Calculated properties

Within r2SCAN+rVV10, a gain peak (mostly the symmetric C-H stretch of CH3 bonded to N) in the infrared difference spectrum (after less before, reacting groups only, field normal to the surface, 20 cm-1 line width) of the step Zn-O-H* + Hf(NMe2)4 → Zn-O-Hf(NMe2)3* + HNMe2 (earlier: ZnMe2 binds at O-H and loses Me as CH4, then H2O replaces the grafted group's Me with OH, releasing CH4) on α-cristobalite SiO2(101) with 4.9 single silanols per nm² (1.6 nm² cell) (remark: such values missed their lab check in r2SCAN+rVV10; the product may have lower forms) is found to have a harmonic wavenumber of 2940 cm-1.